Formula	Symmetry	System	Theory	Result	expt.
LiBS$_{2}$	R3m	P = 6 GPa	mBJ	average electron effective mass 0.48 m0	-
Cu3Sn4O12	Im-3	-	WC	magnetic moment per atom 0.05 Bohr magnetons per atom	-
Mn$_{2}$Cu$_{5}$O$_{6}$	P-31m	-	PBE+U	magnetic moment per atom 0.54 Bohr magnetons per atom	-
CuAl$_{3}$	P4/mmm	-	RPBE+SOC	V/N 15.4 Å³ per atom	-
NaTaO$_{3}$	R-3	-	RPBE	average electron effective mass 2.21 m0	-
TaVC	P3m1	-	PBEsol	heat of formation -0.55 eV per atom	-
Sc2InGaO6	R3	+3% uniaxial strain along [1-100], other dimensions held	PBEsol	lowest optical phonon frequency at Γ (imaginary shown as negative) 139.3 1/cm; mean high-frequency relative permittivity 4.853; zero-frequency electronic refractive index (directional average) 2.203	-
InGaO$_{3}$	R-3	(0001) biaxial strain, ε$_{∥}$ = +1%, ε$_{⊥}$ = 0	HSE06@PBE	computed lowest direct bandgap 3.311 eV	unstrained InGaO3 (β-Ga2O3 type, C2/m): band gap 3.3 eV (approximate)
Pb$_{2}$BiNbO$_{6}$	P4/mmm	-	PBE	mean density of states in a window of roughly ±0.2 eV centred on E$_{F}$ 0.158 states/eV per atom	-
HfSe2	I-42d	-	PBE	bulk modulus 7 GPa	-
Ti$_{2}$PbSnO$_{6}$	R-3	-	PBE	volumetric mass density 5.400 g/cm³; mean NN distance 2.009 Å; a 5.558 Å; lattice constant c 17.85 Å; mean Ti-site bond distance (CN = 6) 2.050 Å	-
TiNbN$_{2}$	P4/mmm	-	r²SCAN	heat of formation -1.56 eV per atom	-
Ge4SSeTe2	Pm	-	rev-vdW-DF2	heat of formation -0.19 eV per atom	-
cubic perovskite CaTiO$_{3}$	-	-	GW (G0W0 from PBE)	computed lowest direct bandgap 3.842 eV	CaTiO3 (orthorhombic perovskite, Pnma): smallest direct gap 3.5 eV (Gamma-Gamma, approximate)
HfCrN2	P3m1	-	PBE	mean density of states in a window of roughly ±0.2 eV centred on E$_{F}$ 0.534 states/eV per atom; mean Fermi speed 3.728 10⁵ m/s; DOS spin polarization near E$_{F}$ -13.49 %; maximum spin magnetic moment on a single atom 1.957 Bohr magnetons	-
Ge$_{4}$SSe$_{2}$Te	Pm	uniaxially strained by +3.6% along [100]	PBE+D2	average electron effective mass 0.35 m0	-